Crystal  System  Theory  Remark  Result
wurtzite GaN with In on 33.3% of the cation sites  (0001) film at +1% biaxial strain, one quasi-random Ga32In16N48 cell  DFT (LDA)  the same calculation in r2SCAN+rVV10 missed its lab check  optical permittivity perpendicular to c 6.66; optical permittivity along c 6.81
LaF5²⁻ ion in water solution  trigonal bipyramidal, S = 0  B3LYP-D4/C-PCM with no outer waters  -  shortest bond length from La to F 2.338 Å; longest bond length from La to F 2.380 Å
SiBr2Cl on Si-terminated Mo3Si(110)  -  rev-vdW-DF2  this method missed its lab check  formation energy (against HCl(g), SiH4(g), HBr(g) and H2(g)) -3.98 eV
nitrogen-on-oxygen substitutional defect in amorphous indium-gallium-zinc oxide (In:Ga:Zn molar ratio of 2:1:3)  O site with d(O–Ga) = 1.89 Å and d(O–In) = 2.09, 2.19 Å in the defect-free cell, ε_F at CBM, μ = ½E(N2) and ½E(O2)  DFT-r2SCAN  a learned potential made the glass; not checked against measurements, and a related check on crystals missed; one site in one model; may include the glass's own relaxation  formation energy (charge +1) 4.68 eV; formation energy (charge -1) 4.34 eV